Computed values

orthorhombic Zr2TiRh3 (#71) by DFT (r2SCAN) -> a 3.179 angstrom, b-axis length 4.341 angstrom, cell length c 14.77 angstrom
tetragonal In3P2As (#115), Sn_In center (site 2 of 3), 1-in-24 replacement by DFT (r2SCAN) -> a 4.237 angstrom, cell length c 17.93 angstrom, doped-site bond distance d_avg, averaged over the 4 nearest neighbours 2.635 angstrom, relative change in volume per atom 0.687 %